Task: estimate the HISS result for germanium dangling bond with two Ge neighbors and one O neighbor, near the interface between Ge(001) and GeO<sub>2</sub> (0.9 Å into the Ge from interface 1, total charge 0, reaction: Ge• + H2 → Ge-H + H) (remark: one path at one site in one model; not checked against measurements).
Answer: reaction energy from isolated reactants to isolated products 1.45 eV